DFT results

When monoclinic K2NiP (P21/m) is calculated with r2SCAN+rVV10, the volumetric mass density is 2.10 g/cc, the atomisation energy per atom is 2.96 eV atom⁻¹ and the DOS at E_F is 0.277 per eV per atom.
We ran r²SCAN on cubic Ti4C3O (Pm-3m) and found that its volumetric mass density is 5.07 g/cc, its signed distance to the hull of all other phases (positive above) is 33 meV/atom, its atomisation energy per atom is 7.02 eV atom⁻¹ and its DOS at E_F is 0.32 per eV per atom.
We ran r²SCAN on orthorhombic Sc2WO6 (Pnma) and found that its volumetric mass density is 5.75 g/cc, its signed distance to the hull of all other phases (positive above) is 46 meV/atom and its atomisation energy per atom is 6.84 eV atom⁻¹.
We ran rev-vdW-DF2 on trigonal Ta2WTe6 (P3m1) and found that its volumetric mass density is 9.22 g/cc, its signed distance to the hull of all other phases (positive above) is 42 meV/atom and its DOS at E_F is 0.78 per eV per atom.
When Li2RuSi (R-3m) is calculated with r²SCAN, the volumetric mass density is 4.55 g/cc, the atomisation energy per atom is 3.98 eV atom⁻¹ and the DOS at E_F is 0.184 per eV per atom.
We ran r²SCAN on BaBrO2(ClO2) (Cm) and found that its volumetric mass density is 4.20 g/cc, its signed distance to the hull of all other phases (positive above) is 339 meV/atom and its atomisation energy per atom is 3.16 eV atom⁻¹.
We ran r²SCAN on rhombohedral Sc3B2NS (R3m) and found that its volumetric mass density is 3.86 g/cc, its signed distance to the hull of all other phases (positive above) is 60 meV/atom, its atomisation energy per atom is 6.16 eV atom⁻¹ and its DOS at E_F is 0.26 per eV per atom.
When KInCl4 (Pnma) (no spin) is calculated with r²SCAN, the volumetric mass density is 2.51 g/cc and the atomisation energy per atom is 3.08 eV atom⁻¹.
When cubic K2Sn2O3 is calculated with r2SCAN+rVV10, the volumetric mass density is 4.26 g/cc and the atomisation energy per atom is 4.11 eV atom⁻¹. Measurements on K2Sn2O3 (rhombohedral, R-3m) find a density of 3.98 g/cm³.
When Na2TlLuO4 (P2/c) is calculated with r²SCAN, the volumetric mass density is 7.78 g/cc, the signed distance to the hull of all other phases (positive above) is 26 meV/atom and the atomisation energy per atom is 4.60 eV atom⁻¹.
We ran r²SCAN on rhombohedral CaAl2O(BO3)2 (R32) and found that its volumetric mass density is 2.41 g/cc, its signed distance to the hull of all other phases (positive above) is 28 meV/atom and its atomisation energy per atom is 6.52 eV atom⁻¹.
We ran r²SCAN on ScAl2O3N (R3m) and found that its volumetric mass density is 3.68 g/cc, its signed distance to the hull of all other phases (positive above) is 35 meV/atom and its atomisation energy per atom is 6.49 eV atom⁻¹.
When tetragonal BaCu4Ga4 (I4/m) is calculated with r²SCAN, the volumetric mass density is 6.83 g/cc, the signed distance to the hull of all other phases (positive above) is 79 meV/atom, the atomisation energy per atom is 3.43 eV atom⁻¹ and the DOS at E_F is 0.17 per eV per atom.
When GaAlAs2 (P-4m2) is calculated with r²SCAN, the volumetric mass density is 4.49 g/cc, the signed distance to the hull of all other phases (positive above) is 1 meV/atom and the atomisation energy per atom is 3.58 eV atom⁻¹.
We ran r2SCAN+rVV10 on cubic Rb2TlBiF6 (Fm-3m) and found that its volumetric mass density is 5.18 g/cc, its signed distance to the hull of all other phases (positive above) is 119 meV/atom and its atomisation energy per atom is 3.74 eV atom⁻¹.
When hexagonal ThRhPdH (P-6m2) is calculated with r²SCAN, the volumetric mass density is 11.32 g/cc, the atomisation energy per atom is 5.06 eV atom⁻¹ and the DOS at E_F is 0.735 per eV per atom.